DFT results

crystal & system & theory & remark & result \\
\hline
interstitial F in amorphous In-Ga-Zn oxide (In:Ga:Zn = 5:1:6) & at a site where it rests at charge -1 as a fluoride ion, with F bonded to Zn at 2.12 Å, In at 2.12 Å, Fermi level at the conduction band minimum, against ½F2 & DD-PBE0 & a learned potential made the glass; not checked against measurements; one site in one model & formation energy (charge -1) -3.14 eV \\
CH2CHCHC adsorbate on the Al/Ni-terminated NiAl(110) facet & - & rev-vdW-DF2 & this method missed its lab check & formation energy (against CH4(g) and H2(g)) 5.00 eV \\
CH3CH(CH3)O adsorbed on the Ni(111) surface & - & optB88-vdW//rev-vdW-DF2 & the same calculation in rev-vdW-DF2 missed its lab check & formation energy (against CH4(g), H2O(g) and H2(g)) 1.15 eV \\
CHCHC adsorbed on the Ru(10-15) surface & - & rev-vdW-DF2 & this method missed its lab check & formation energy (against CH4(g) and H2(g)) 2.07 eV \\
O interstitial defect in amorphous InGaZnO4, cooling rate = 3 K/ps & at a site where it rests at charge 0 as a peroxide ion, with O bonded to Ga at 2.04 Å, Zn at 2.13 Å, In at 2.27 Å, and O bonded to In at 2.16 Å, In at 2.20 Å, Fermi level at the conduction band minimum, against ½O2 & DD-PBE0 & a learned potential made the glass; not checked against measurements, and a related check on crystals missed; a single hole may be bound too weakly; one site in one model & formation energy (charge -1) 0.08 eV \\
CH3N(C)CH2 adsorbed on the Mo(110) surface & - & rev-vdW-DF2 & this method missed its lab check & formation energy (against CH4(g), NH3(g) and H2(g)) 2.27 eV \\
SiICH3/TaSi2(10-12) (Si-terminated) & - & optB88-vdW//rev-vdW-DF2 & the same calculation in rev-vdW-DF2 missed its lab check; some starts fell apart, so it may be short-lived & formation energy (against CH4(g), SiH4(g), HI(g) and H2(g)) -1.21 eV \\
CHOH/NbSi2(10-12) (Si-terminated) & - & optB88-vdW//rev-vdW-DF2 & the same calculation in rev-vdW-DF2 missed its lab check; the surface itself rearranges & formation energy (against CH4(g), H2O(g) and H2(g)) 1.33 eV \\
Si-terminated PtSi(011) slab (axes b < a < c) carrying adsorbed SiF2CH3 & - & r2SCAN+rVV10//rev-vdW-DF2 & the same calculation in rev-vdW-DF2 missed its lab check & formation energy (against CH4(g), SiH4(g), HF(g) and H2(g)) -3.60 eV \\
monatomic hydrogen adsorbed on the Si-terminated (112) facet of tetragonal-phase MoSi2 after adsorption of 4.8 chlorine atoms per square nanometer & cell cross-section 1.24 nm^2 & rev-vdW-DF2 & this method missed its lab check on clean surfaces & formation energy (against H2(g)) -0.23 eV; change in adsorption energy from the clean surface (positive if weaker) 0.29 eV \\
SiH3 adsorbed on the (111) face of NiSi terminated by both nickel and silicon and already bearing 2.6 silicon adatoms per square nanometer & cell cross-section 1.16 nm^2 & optB88-vdW//rev-vdW-DF2 & the same calculation in rev-vdW-DF2 missed its lab check on clean surfaces & formation energy (against SiH4(g) and H2(g)) -0.64 eV; change in adsorption energy from the clean surface (positive if weaker) 0.24 eV \\
CH3CH(CH2)NC(CH3)NCH(CH3)CH3 adsorbed on θ-CuAl2(001) with Al termination & - & optB88-vdW//rev-vdW-DF2 & the same calculation in rev-vdW-DF2 missed its lab check & formation energy (against CH4(g), NH3(g) and H2(g)) 4.79 eV \\
missing Ir atom in the fcc Ir(100) surface & unreconstructed surface & DFT-PBEsol & not checked against measurements & formation energy (against the bulk) 0.83 eV \\
MoO2(NH2)Br2(ads) on β-Mo2N(001) (Mo/N-term.) & - & optB88-vdW//rev-vdW-DF2 & the same calculation in rev-vdW-DF2 missed its lab check & formation energy (against Mo(s), HBr(g), NH3(g), H2O(g) and H2(g)) -6.94 eV \\
In-on-Al substitutional defect near the amorphous Al2O3/amorphous InGaZn4O7 heterointerface & 2.1 Å into the amorphous Al2O3 from interface 1, at a site bonded to 4 O, Fermi level at the VBM of amorphous InGaZn4O7, against tetragonal In and fcc Al & DFT-HSE06 & one site in one model; a hybrid's energy for a metal is a doubtful reference; not checked against measurements & formation energy (charge 0) 4.30 eV \\
CC(O)CHCO adsorbed on Rh(211) & - & rev-vdW-DF2 & this method missed its lab check & formation energy (against CH4(g), H2O(g) and H2(g)) 4.82 eV \\
substitutional N on the O site in amorphous Ga-Zn-O (Ga:Zn = 1:2) & O site originally coordinated by two Ga (1.83, 1.85 Å) and one Zn (1.99 Å), Fermi level at the CBM, referenced to ½N2 and ½O2 & DFT-r2SCAN & a learned potential made the glass; not checked against measurements, and a related check on crystals missed; a single hole may be bound too weakly; one site in one model & formation energy (charge 0) 4.62 eV \\
fluorine substituting for oxygen in amorphous indium gallium zinc oxide (In:Ga:Zn = 2:1:2) & O position with an original first shell of Ga at 1.80 Å, Zn at 1.96 Å and In at 2.10 Å, EC − EF = 0, w.r.t. ½F2 and ½O2 & DFT-HSE06 & a learned potential made the glass; not checked against measurements; one site in one model & formation energy (charge +1) -0.49 eV \\
O-vacancy defect in an a-In-Ga-O film composition of In:Ga = 2:1 (atomic) & site-averaged (3 sites), O site coordinated by 3 In + 1 Ga, EF = E_CBM, reference ½O2 & DFT-HSE06 & a learned potential made the glass; not checked against measurements; some of its traps are shallow in r2SCAN, and may ionise in a larger cell & formation energy (charge 0) 3.08 eV \\
interstitial F in non-crystalline Ga-Zn oxide of metal ratio Ga:Zn = 2:1 & site where it relaxes to a fluoride ion in the -1 charge state, F coordinated to Ga (1.83 Å) and Zn (2.28 Å), Fermi level at the CBM, relative to ½F2 & HSE06 (relaxed in HSE06) & a learned potential made the glass; not checked against measurements; one site in one model & formation energy (charge -1) -3.80 eV \\
Co(PF3)3/CoSi2(111) (Si-terminated) & - & RPBE//rev-vdW-DF2 & the same calculation in rev-vdW-DF2 missed its lab check & formation energy (against Co(s), HF(g), PH3(g) and H2(g)) -4.08 eV \\
interstitial O in non-crystalline Ga-Zn oxide of metal ratio Ga:Zn = 1:5 & at a site where it rests at charge 0 as a peroxide ion, with O bonded to Zn at 1.93 Å, Zn at 1.95 Å, and O bonded to Zn at 1.95 Å, Ga at 1.98 Å, Fermi level at the conduction band minimum, against ½O2 & DFT-r2SCAN & a learned potential made the glass; not checked against measurements, and a related check on crystals missed; one site in one model & formation energy (charge 0) 0.70 eV; formation energy (charge -2) -0.92 eV \\
Si-terminated IrSi(011) slab (axes b < a < c) carrying adsorbed CH3C(O)CHC(CH2)O & - & rev-vdW-DF2 & this method missed its lab check & formation energy (against CH4(g), H2O(g) and H2(g)) 3.51 eV \\
CH2CH adsorbed on the Cu(111) surface & - & RPBE//rev-vdW-DF2 & the same calculation in rev-vdW-DF2 missed its lab check & formation energy (against CH4(g) and H2(g)) 3.55 eV \\